First-principles data

HSE06 hybrid DFT predicts that an O-site vacancy neighboring a substitutional F impurity at the O site in hexagonal La2O3 (P-3m1) (charge -2, spin 3/2, on the O site with 6 La at a mean 2.73 Å and the O site with 4 La at a mean 2.39 Å, about Cs symmetry, nucleus: La with 6 O at 2.41 to 2.86 Å, 3.69 Å from the atom with the most spin) (remark: hardly checked against measurements for such a metal; the ground state is unsure; the orbital term is left out, and may be large; the isotropic part lacks core polarization) has a lanthanum-139 principal hyperfine constant closest to zero of -17.9 MHz, an intermediate-magnitude principal value of the ¹³⁹La hyperfine tensor of -20.1 MHz and a lanthanum-139 principal hyperfine constant A_zz (largest in magnitude) of -20.3 MHz.